SiI4 adsorbed on Ru(0001), with a full layer of H in fcc hollows, coverage 0.99 per nm², intact by r2SCAN+rVV10 (remark: at best metastable, as a reacted form is lower in r2SCAN+rVV10) => net Bader charge on the adsorbate 0.03 e, work function change on adsorption -0.19 eV
SiF adsorbed on Mo(110) precovered with 10.7 O per nm², 1.12 nm² cell by rev-vdW-DF2 (remark: the layer has a lower arrangement that the search missed) => net Bader charge on the adsorbate -0.14 e, work function change on adsorption 0.36 eV, highest harmonic wavenumber of the adsorbate 885 cm-1
H2Se on unpassivated, bare Rh(111), coverage 1.01 per nm², intact by r2SCAN+rVV10 (remark: at best metastable, as a reacted form is lower in r2SCAN+rVV10) => net Bader charge on the adsorbate 0.23 e, work function change on adsorption -0.70 eV
EtOH adsorbed on amorphous SiO2 with 4.1 F per nm², coverage 0.69 per nm², intact by r2SCAN+rVV10 (remark: one small patch, and a learned potential made the glass; the surface is metastable, as it has a lower form) => net Bader charge on the adsorbate 0.01 e, vacuum level shift on adsorption -0.08 eV